Task: estimate the r2SCAN on HSE06 geometries result for Ge on Si's site next to interstitial Co in diamond cubic Si (Fd-3m) (charge +1, spin 1, about C2v symmetry, nucleus: Si with 4 Si at 2.36 to 2.39 Å and 1 Co at 2.75 Å, 2.75 Å from the atom with the most spin, mean of 4 alike) (remark: the isotropic part lacks core polarization).
Answer: ²⁹Si isotropic hf coupling (A_xx + A_yy + A_zz)/3 -7.57 MHz and ²⁹Si anisotropic HFCC A_aniso (A∥ = A_iso + 2A_aniso) -1.17 MHz

Q: What does DD-PBE0 on HSE06 geometries give for a vacancy–Al defect pair (v(N)–Al(Si)) in beta-trisilicon tetranitride (charge -1, spin 1/2, on the N site with 3 Si at a mean 1.73 Å, about Cs symmetry, nucleus: Si with 3 N at 1.75 to 1.76 Å, 3.02 Å from the atom with the most spin) (remark: the isotropic part lacks core polarization)?
A: The ²⁹Si isotropic hf coupling (A_xx + A_yy + A_zz)/3 is -572 MHz and the ²⁹Si anisotropic HFCC A_aniso (A∥ = A_iso + 2A_aniso) is -31.2 MHz.